formula, space group, case, theory, remark, result
GaInSe2, "R3m, No. 160", -, PBE+D3(BJ), -, direction-averaged hole mass m_h (harmonic mean) 0.120 m_e; G_VRH 17.27 GPa; aggregate Young's modulus Y (VRH) 43.15 GPa; c11 74.95 GPa; c12 21.68 GPa
ZrTi3O8, P-4m2, -2.4% biaxial strain in the (110) plane, GGA-PBE, doubtful, direction-averaged hole mass m_h (harmonic mean) 1.912 m_e
tin dioxide (SnO2), "P6_222, No. 180", -, mBJ, doubtful, direction-averaged hole mass m_h (harmonic mean) 9.107 m_e
TlCsF2, "P4/mmm, No. 123", -, GGA-PBEsol, -, direction-averaged hole mass m_h (harmonic mean) 0.698 m_e
HgIn2Se4, I-4, -, GGA-PBE, -, direction-averaged hole mass m_h (harmonic mean) 0.195 m_e
ScPO4, I-4, -, r2SCAN meta-GGA, doubtful, direction-averaged hole mass m_h (harmonic mean) 2.061 m_e
Na5LiS6, Amm2, "-2.25% biaxial strain in the (001) plane, other dimensions held", r2SCAN meta-GGA, -, direction-averaged hole mass m_h (harmonic mean) 0.907 m_e; E(ε) − E(0) 5.272 meV atom⁻¹; direction-averaged in-plane stress σ_ip (positive for tension) -1.852 GPa
AlInSc2N4, "P2/m, No. 10", sheared by +3.6% between the [100] and [010] axes, GGA-PBEsol, -, direction-averaged hole mass m_h (harmonic mean) 0.627 m_e; E(ε) − E(0) 5.835 meV atom⁻¹; stress in shear 4.768 GPa
YSc2InN4, R-3m, -, GGA-PBEsol, -, direction-averaged hole mass m_h (harmonic mean) 0.405 m_e
MoSeTe, "P6_3mc, No. 186", -, r²SCAN+rVV10, -, direction-averaged hole mass m_h (harmonic mean) 1.089 m_e; G_VRH 32.80 GPa; aggregate Young's modulus Y (VRH) 79.29 GPa; c11 154.9 GPa; c12 37.29 GPa
titanium dibromide (TiBr2), -, "free-standing 2D crystal, uniaxially strained by -1.2% along a shortest lattice vector", GGA-PBEsol, -, direction-averaged hole mass m_h (harmonic mean) 1.570 m_e; E(ε) − E(0) 1.379 meV atom⁻¹; uniaxial membrane stress (negative in compression) -0.984 N/m
yttrium oxytungstate (Y2WO6), "Ccce, No. 68", -, GGA-PBEsol, doubtful, direction-averaged hole mass m_h (harmonic mean) 1.550 m_e
ZrHfSr2O6, "P4/mmm, No. 123", with the lattice vectors of Sr2HfTiO6, GGA-PBEsol, doubtful, direction-averaged hole mass m_h (harmonic mean) 1.164 m_e
AlInS3, "R-3, No. 148", -, WC, -, direction-averaged hole mass m_h (harmonic mean) 0.705 m_e
BePbF4, Pnma, at 2 GPa, DFT-LDA, doubtful, direction-averaged hole mass m_h (harmonic mean) 4.632 m_e
Cd2MgSSe2, "Imm2, No. 44", -, AM05, doubtful, direction-averaged hole mass m_h (harmonic mean) 0.327 m_e